Computed values

Task: estimate the r2SCAN result for HfTaBC(010) surface [Cmcm].
Answer: surface energy γ 2.07 J m⁻²

Task: estimate the r2SCAN result for Ca2Co20CuB6 [Fm-3m].
Answer: shear modulus G 70 GPa and Young's modulus (Y) 186 GPa